Computed values

YNiO3 in R-3c, neutral Y vacancy, 40-atom cell
functional: DFT-r2SCAN
remark: doubtful
spin polarization near the Fermi level: 72.54 %

Pt3Pd5 in R-3m, Ni substituting for Pd (site 3 of 3), 1 in 20
functional: MS0
spin polarization near the Fermi level: -10.00 %
net spin magnetisation per cell: 9.273 Bohr magnetons
largest on-site spin moment: 1.421 Bohr magnetons

Fe2 Rb1 Te3 in C222₁, no. 20, rhodium incorporated on the iron sublattice, 1 out of 8
functional: DFT-r2SCAN
spin polarization near the Fermi level: 15.38 %
net spin magnetisation per cell: 2.987 Bohr magnetons
largest on-site spin moment: 3.290 Bohr magnetons

Mo1 Se3 Ta1 Te1 in Pmm2, no. 25, iron incorporated on the molybdenum sublattice (next to 4 Se and 2 Te), 12.5% Fe substitution
functional: DFT-r2SCAN
spin polarization near the Fermi level: -5.81 %
net spin magnetisation per cell: 2.102 Bohr magnetons
largest on-site spin moment: 2.434 Bohr magnetons

Co2 Hf1 Sc1 in P4/mmm, no. 123, (110) surface, 6.6 Å thick film
functional: HISS
spin polarization near the Fermi level: 20.62 %
largest on-site spin moment: 1.703 Bohr magnetons

Mn1 Ni2 Zn1 in Fm3̄m, no. 225, (110) surface, 6.0 Å thick film
functional: DFT-PBEsol
remark: doubtful
spin polarization near the Fermi level: -20.79 %

As1 Pd1 Sr1 in P6₃/mmc, no. 194, cobalt incorporated on the palladium sublattice, 1 out of 8
functional: MGGAC
spin polarization near the Fermi level: -14.98 %
net spin magnetisation per cell: 2.686 Bohr magnetons
largest on-site spin moment: 2.131 Bohr magnetons

Pd5 Pt3 Ru1 in Imm2, no. 44
functional: DFT (LDA)
spin polarization near the Fermi level: 0.47 %

Ag1 Pb1 Sm1 in P6₃mc, no. 186
functional: TM
spin polarization near the Fermi level: 82.12 %
largest on-site spin moment: 5.368 Bohr magnetons

Pd1 Sb2 U1 in P4/nmm, no. 129, neutral uranium antisite on the palladium site, supercell size: 32 atoms
functional: rVV10
spin polarization near the Fermi level: 0.58 %
net spin magnetisation per cell: 4.311 Bohr magnetons
largest on-site spin moment: 2.243 Bohr magnetons

Gd2CoAl4Ge2 in I4/mmm, (001) surface, 9.7 Å film
functional: DFT-r2SCAN
remark: doubtful
spin polarization near the Fermi level: 58.50 %

Pd5 V1 in Cmmm, no. 65, (100) surface, 5.8 Å thick film
functional: optPBE-vdW
remark: doubtful
spin polarization near the Fermi level: 51.62 %